Simulation summary

Formula	Case	Method	Remark	Result
aqueous equilibrium [CdF3(H2O)2]⁻ + F⁻ ⇌ [CdF4]²⁻ + 2 H2O	-	ωB97M-V/C-PCM//B3LYP-D4 with no outer waters	the same calculation in ωB97M-V/SMD missed its lab check	log K for binding at 25 °C 8.0
BBB adsorbate on Ru(10-15)	-	rev-vdW-DF2	this method missed its lab check	formation energy referenced to gas-phase BH3 and H2 -4.95 eV
a-InGaZnO (In:Ga:Zn = 2:1:2)	Zn atom (bonded to 4 O; 3.14 Å from the defect) at an O vacancy holding one H (charge +1; as H on metal; the missing O was bonded to 2 In, 1 Ga and 1 Zn; nearest metals Zn at 1.9 Å, In at 2.2 Å, Ga at 2.4 Å, In at 2.6 Å and Zn at 3.1 Å)	LAK on r²SCAN geometries	such values missed their lab check; a learned potential made the glass	⁶⁷Zn quadrupole coupling C_Q (eQV_zz/h) 19.0 MHz
Mo (110), bare	reaction SiH2(NEt2)2 → C8H21N2Si* + H* (by C-H scission; SiH2(NEt2)2 = bis(diethylamino)silane) at a full inhibitor layer of butanethiol (bound by BuSH → C4H9S* + ½ H2; 5.9 per nm²), less one molecule per cell,, surface cell area 1.54 nm², p = 10 Pa	transition-state theory on r²SCAN+rVV10	not checked against measurements; an unconfirmed saddle; assumes that the H is carried off; with estimated vibrations	log₁₀ of the net reaction rate per surface site (s⁻¹) at 150 °C, side reactions ignored -14.7; log₁₀ of the net reaction rate per surface site (s⁻¹) at 250 °C, side reactions ignored -12.5; log₁₀ of the net reaction rate per surface site (s⁻¹) at 350 °C, side reactions ignored -11.0